DFT results

Compound; Symmetry; Case; Functional; Ionization potential [eV]; experimental value
alpha-SnS; Pnma; (110) surface, 7.6 Å film; PBE; 5.15; SnS (Pnma): ionisation energy 4.71 eV (single crystal, 300 K, XPS)